First-principles data

orthorhombic Sr3In11 (Immm) / r2SCAN, for the best-conducting or the mean polarisation / first plasmon energy Ep (best-conducting or mean polarisation) 11.02 eV
rhombohedral BaMg4Hg5 (R-3m) / r2SCAN+rVV10, for the best-conducting or the mean polarisation / first plasmon energy Ep (best-conducting or mean polarisation) 8.50 eV
monoclinic ScZr2S4 (P2/m) / r2SCAN, for the best-conducting or the mean polarisation / first plasmon energy Ep (best-conducting or mean polarisation) 20.09 eV
rhombohedral Nb2In7C (R-3m) / r2SCAN, for the best-conducting or the mean polarisation / first plasmon energy Ep (best-conducting or mean polarisation) 12.99 eV